Ca2BiI (R-3m) / r2SCAN+rVV10 / frequency of ²⁰⁹Bi's highest NQR line 19.3 MHz